formula; case; theory; result
gas-phase conversion of Al(CH₃)₃ to Al(CH₃S)(CH₃)₂ via protonolysis by CH₃SH with release of CH₄; -; ωB97X-D3(BJ); "r(Al–C) of the reacting bond in the first reactant 1.96 angstrom; MBO of the reacting Al–C bond in reactant 1 1.05; q_Hirshfeld(Al) in the first reactant 0.59 e; H–S interatomic distance for the bond undergoing reaction in the second reactant 1.34 angstrom; BO_Mayer(H–S) of the reacting bond in reactant 2 0.98"
entrance-channel complex of the gas-phase Al(CH₃)₂(NH₂) + NH₃ → Al(CH₃)(NH₂)₂ + CH₄ protolysis; singlet state; ωB97X-D3(BJ); "Al–C distance (bond broken in the reaction) 1.97 angstrom; Mayer bond order of the Al–C bond broken in the reaction 1.05; H–N distance (bond broken in the reaction) 1.02 angstrom; Mayer bond order of the H–N bond broken in the reaction 0.97; Al–N distance (bond formed in the reaction) 2.08 angstrom; MBO of the Al–N bond that forms in the reaction 0.47"
reactant complex of the gas-phase ligand exchange Pt(CH3)2(cod) + Al(C2H5)3 → Pt(C2H5)(CH3)(cod) + Al(C2H5)2(CH3); "singlet; cod: 1,5-cyclooctadiene"; ωB97X-D3(BJ); "Al–C distance (bond formed in the reaction) 3.02 angstrom; MBO of the Al–C bond that forms in the reaction 0.10"
reactant complex (RC) for the ligand-exchange reaction AlH(C₂H₅)(CH₃) + Zn(C₂H₅)₂ → AlH(C₂H₅)₂ + Zn(C₂H₅)(CH₃) in the gas phase; singlet state; ωB97X-D3(BJ); "Al–C distance (bond broken in the reaction) 1.96 angstrom; Mayer bond order of the Al–C bond broken in the reaction 1.13; Zn–C distance (bond broken in the reaction) 2.28 angstrom; Mayer bond order of the Zn–C bond broken in the reaction 0.35; Al–C distance (bond formed in the reaction) 2.08 angstrom; MBO of the Al–C bond that forms in the reaction 0.70"